Task: estimate the HSE06 ΔSCF on r²SCAN+rVV10 geometries result for a Cl atom (in Cl2Si; bonded to Si; one of 2 alike) of reacted SiCl2 (turned into CH3Cl2Si (with CH3 from the slab, on Si)) on α-cristobalite SiO2 (101) with a trimethylsiloxy grafting density of 2.4 nm⁻² and a surface OH density of 2.4 nm⁻² (θ = 0.61 nm⁻²) (remark: its lab check passed, but had no case like this; one of several forms of this termination; other products may be lower).
Answer: Cl 2p3/2 binding energy (referenced to the vacuum level of the adsorbate-free surface, calibrated to one measured line) 204.29 eV